crystal & space group & system & functional & remark & quadrupole coupling eQVzz/h of ¹¹⁵In [MHz] & net spin on the atom (in its Voronoi cell) [electrons] \\
\hline
bixbyite In2O3 & Ia-3 & Zn on In's site next to Zn on In's site, charge -1, spin 1/2, on the In site with 6 O at a mean 2.18 Å and the In site with 6 O at a mean 2.19 Å, about C1 symmetry, nucleus: In with 6 O at 2.14 to 2.25 Å, 2.25 Å from the atom with the most spin & r²SCAN on HSE06 geometries & this charge is never the stable one & -62.7 & -0.008 \\